Computed values

| Crystal | Space group | Case | Functional | Density of states within about 0.4 eV of the Fermi energy [states/eV per atom] | Degree of spin polarisation around EF [%] | Total magnetic moment per cell [μ_B] | max. atomic spin moment ms [μ_B] |
|---|---|---|---|---|---|---|---|
| Ti2PdZn | F-43m | Sc substituting for Ti (next to 4 Pd and 4 Ti), 1 in 16 | SOGGA | 0.901 | 68.23 | 15.23 | 1.028 |